DFT results

In$_{3}$AlP$_{3}$Sb (R3m, No. 160) by hybrid DFT (HSE06) -> formation energy -0.33 eV per atom